Computed values

We ran r2SCAN+rVV10 on the reaction La-O + CH3OH → La-OCH3 + H-O of one molecule with one La-O bond in a-LaAlO₃ (one 2.68 Å bond taken as typical, La (attacked, 6 O neighbours) and O (leaving, 1 Al and 3 La neighbours at 92°, 100° and 141° to the bond), once reacted) (remark: a learned potential made the glass; other bonds change too; the attacked bond doesn't fully break) and found that its La···O separation of the attacked centre and the leaving atom is 2.75 Å, its distance between the attacked La and the O of the molecule is 2.89 Å, its interatomic distance between the reacting molecule's O and the migrating H is 3.19 Å and its d(O_leaving–H_transferred) is 0.99 Å.